Simulation summary

HfSnSe2Te2, atomically thin sheet / PBE / density of states within about 0.2 eV of the Fermi energy: 0.259 states/eV per atom
PbCdTe2 [No. 166], under biaxial strain of +1% in the (0001) plane / PBE (remark: doubtful) / density of states within about 0.2 eV of the Fermi energy: 0.091 states/eV per atom
Fe2CoNi [P2/m] / PBE / density of states within about 0.2 eV of the Fermi energy: 0.947 states/eV per atom / spin polarisation of the electronic states near the Fermi level: -67.19 % / max. atomic spin moment ms: 2.621 μ_B
CoPdSi2 [P21], +2% biaxial strain in the (001) plane / WC / density of states within about 0.2 eV of the Fermi energy: 0.425 states/eV per atom
Pd, under biaxial strain of -2% in the (001) plane / r2SCAN / density of states within about 0.2 eV of the Fermi energy: 1.995 states/eV per atom / ⟨vF⟩: 2.994 10⁵ m/s / total energy per atom referenced to zero strain: 5.215 meV atom⁻¹ / mean in-plane stress σ∥ (positive = tensile): -2.824 GPa
ordered NiSi0.25Ge0.75 [No. 8], under uniaxial strain of -2.4% in the [100] direction / r2SCAN / density of states within about 0.2 eV of the Fermi energy: 0.355 states/eV per atom
Ti2AgIn [No. 99], under uniaxial strain of +1% in the [100] direction / PBEsol / density of states within about 0.2 eV of the Fermi energy: 0.932 states/eV per atom / ⟨vF⟩: 2.716 10⁵ m/s
RuSi2 [No. 225] / rVV10 / density of states within about 0.2 eV of the Fermi energy: 0.801 states/eV per atom
CdGeSe2 [No. 99], same cell size and shape as CdSnSe2 / r²SCAN+rVV10 / density of states within about 0.2 eV of the Fermi energy: 0.172 states/eV per atom / ⟨vF⟩: 4.258 10⁵ m/s
rutile-type RhO2, same cell size and shape as RuO2 / PBE / density of states within about 0.2 eV of the Fermi energy: 0.609 states/eV per atom
1T-IrTe2, under biaxial strain of +1.5% in the (11-20) plane / r²SCAN+D3(BJ) / density of states within about 0.2 eV of the Fermi energy: 0.548 states/eV per atom / ⟨vF⟩: 5.723 10⁵ m/s / total energy per atom referenced to zero strain: 2.406 meV atom⁻¹ / mean in-plane stress σ∥ (positive = tensile): 1.126 GPa
hexagonal NbSi2 / PBE / density of states within about 0.2 eV of the Fermi energy: 0.395 states/eV per atom
RuNiSi2 [P4/mmm], at 3 GPa / PBEsol / density of states within about 0.2 eV of the Fermi energy: 0.329 states/eV per atom / ⟨vF⟩: 4.863 10⁵ m/s
NiAl2 [No. 11], applied [100]–[010] shear of +1.12% / PBEsol / density of states within about 0.2 eV of the Fermi energy: 0.452 states/eV per atom / total energy per atom referenced to zero strain: 0.100 meV atom⁻¹ / stress in shear: 0.226 GPa
YAu2Tl [Fm-3m], at 1.5 GPa / revTPSS / density of states within about 0.2 eV of the Fermi energy: 0.422 states/eV per atom / ⟨vF⟩: 8.722 10⁵ m/s
Co5Mo3 [R32], on the lattice of W5Mo3 / AM05 (remark: doubtful) / density of states within about 0.2 eV of the Fermi energy: 1.355 states/eV per atom
Hg [No. 191], under uniaxial strain of -0.8% in the [0001] direction / r2SCAN (remark: doubtful) / density of states within about 0.2 eV of the Fermi energy: 0.148 states/eV per atom
Heusler Ni2MgSn / WC / density of states within about 0.2 eV of the Fermi energy: 0.490 states/eV per atom / ⟨vF⟩: 6.593 10⁵ m/s
TiTaRu2 [No. 123] / PBEsol / density of states within about 0.2 eV of the Fermi energy: 0.776 states/eV per atom / ⟨vF⟩: 3.301 10⁵ m/s
PdAu2InSn [No. 156] / PBEsol / density of states within about 0.2 eV of the Fermi energy: 0.323 states/eV per atom
Au4CuIn2Sn [No. 25], at 12 GPa / PBE+D3(BJ) / density of states within about 0.2 eV of the Fermi energy: 0.319 states/eV per atom
Fe2Co5Pt3 [No. 156] / PBEsol / density of states within about 0.2 eV of the Fermi energy: 1.154 states/eV per atom / spin polarisation of the electronic states near the Fermi level: -56.16 % / max. atomic spin moment ms: 2.522 μ_B
AuO2F6 [P-1] / rev-vdW-DF2 (remark: doubtful: the average over energy may be far from the value at the Fermi level itself, and can even change the other way) / density of states within about 0.2 eV of the Fermi energy: 0.997 states/eV per atom
beta-TiPt / PW91+SOC / density of states within about 0.2 eV of the Fermi energy: 1.461 states/eV per atom / ⟨vF⟩: 3.517 10⁵ m/s
TaMoS4 [No. 187] / PBE / density of states within about 0.2 eV of the Fermi energy: 0.389 states/eV per atom
Ge2Ga2Te5 [P-3m1] / PBEsol (remark: doubtful) / density of states within about 0.2 eV of the Fermi energy: 0.356 states/eV per atom
ScBN2 [R-3m] / PBE (remark: doubtful) / density of states within about 0.2 eV of the Fermi energy: 0.159 states/eV per atom
TaWMoS6, atomically thin sheet, in-plane strain: -1.2%, biaxial / r2SCAN / density of states within about 0.2 eV of the Fermi energy: 0.317 states/eV per atom / total energy per atom referenced to zero strain: 4.853 meV atom⁻¹ / avg. in-plane σ2D (tension > 0): -2.205 N/m
WV3P4 [P-3m1] / PBEsol / density of states within about 0.2 eV of the Fermi energy: 0.445 states/eV per atom
Sc3IrC4 [No. 71] / LDA / density of states within about 0.2 eV of the Fermi energy: 0.325 states/eV per atom
ZrSeTe, atomically thin sheet, same cell size and shape as MoSeTe / PBE / density of states within about 0.2 eV of the Fermi energy: 0.463 states/eV per atom
InGaNSb [Pmm2] / PBE / density of states within about 0.2 eV of the Fermi energy: 0.307 states/eV per atom / ⟨vF⟩: 7.105 10⁵ m/s